Calculations on RhPtAl₂ (space group I4/mmm) with GGA-PBEsol yield a density of states within about 0.2 eV of the Fermi level of 0.254 states/eV per atom, a mean Fermi velocity of 8.906 10⁵ m/s, a shear modulus (Hill average) of 87.51 GPa, a Young's modulus (Hill average) of 230.4 GPa, an elastic constant C11 of 309.9 GPa and an elastic constant C12 of 146.2 GPa.
With HSE06, we obtain for CdHgSeTe (space group R3m) (+1% biaxial strain in the (0001) plane) a calculated band gap of 0.22 eV.
With TPSS, we obtain for HfZrMo₄ (space group F4̄3m) a volume of 18.0 Å³ per atom.
With r2SCAN+D3(BJ)-ATM, we obtain for La₃AsP (space group C2/m) a density of states within about 0.4 eV of the Fermi level of 0.767 states/eV per atom and an energy of mixing from La3P2 and La3As2 in the P-3m1 structure of 2.763 meV/atom.